First-principles data

Calculations on tetragonal perovskite BaTiO3 (-0.75% isotropic strain within the (001) plane) with DFT-PBE yield an energy relative to the unstrained cell of 1.033 meV/atom and a mean in-plane stress, positive in tension of -1.624 GPa.

With rigid-ion Morse (force field), we obtain for MgZnO2 (space group P3m1) (+3.6% biaxial strain in (0001), no Poisson relaxation) an energy relative to the unstrained cell of 27.43 meV/atom and a mean in-plane stress, positive in tension of 9.451 GPa.

Calculations on InGaP2 (space group P3m1) (+3% uniaxial strain along [11-20], other dimensions held) with PET-OMat-S (machine-learned potential) yield an energy relative to the unstrained cell of 7.236 meV/atom and a uniaxial stress, positive in tension of 3.185 GPa.

Calculations on MnFe2Ni3 (space group Pmma) (under uniaxial strain of -1.5% in the [001] direction) with PET-OMat-S (machine-learned potential) yield an energy relative to the unstrained cell of 0.677 meV/atom and a uniaxial stress, positive in tension of -1.242 GPa.

With DFT-PBE, we obtain for BaSrScNbO6 (space group P4/nmm) (under uniaxial strain of -3.6% in the [110] direction) an energy relative to the unstrained cell of 17.02 meV/atom and a uniaxial stress, positive in tension of -11.14 GPa.

Calculations on Ge3Si5 (space group P3m1) (-3% biaxial strain in the (0001) plane) with PBE+rVV10L yield an energy relative to the unstrained cell of 25.91 meV/atom and a mean in-plane stress, positive in tension of -6.648 GPa.

Calculations on InAlN2 (space group P3m1) (+1.5% strain along [0001], no Poisson relaxation) with PET-MAD-S 1.6 (machine-learned potential) yield an energy relative to the unstrained cell of 3.067 meV/atom and a uniaxial stress, positive in tension of 4.997 GPa.

Calculations on Ge3Si7 (space group Imm2) (-1.5% isotropic strain within the (001) plane) with GFN1-xTB (tight binding) yield an energy relative to the unstrained cell of 4.025 meV/atom and a mean in-plane stress, positive in tension of -1.923 GPa.

With DFT-PBEsol, we obtain for cubic CsSnBr3 (space group Pm-3m) (+2.4% isotropic strain within the (111) plane) an energy relative to the unstrained cell of 3.099 meV/atom and a mean in-plane stress, positive in tension of 0.544 GPa.

Calculations on rhombohedral LaFeO3 (-1.5% isotropic strain within the (0001) plane) with CHGNet 0.3.0 (machine-learned potential) yield an energy relative to the unstrained cell of 4.586 meV/atom and a mean in-plane stress, positive in tension of -3.962 GPa.

With MACE-MPA-0+D3(BJ) (machine-learned potential), we obtain for Hf4S7Se (space group P3m1) (-1.5% isotropic strain within the (0001) plane) an energy relative to the unstrained cell of 5.582 meV/atom and a mean in-plane stress, positive in tension of -2.803 GPa.

Calculations on CdZnTe2 (space group R3m) (+2% biaxial strain in the (0001) plane, other dimensions held) with bond-order (force field) yield an energy relative to the unstrained cell of 8.116 meV/atom and a mean in-plane stress, positive in tension of 1.998 GPa.